r2SCAN+U gives YFeTeO6 (space group No. 163) a mean vibrational wavenumber of the Y sublattice of 168 cm-1, a mean vibrational wavenumber of the Fe sublattice of 259 cm-1, a mean vibrational wavenumber of the Te sublattice of 259 cm-1 and a mean vibrational wavenumber of the O sublattice of 457 cm-1.

r²SCAN predicts that LiBiF4 (space group I41/a) (at 300 K) has a median MFP of heat-carrying phonons of 22 nm, a median group velocity vg of the heat carriers of 2.0 km/s and a median relaxation time of heat-carrying phonons of 8.9 ps.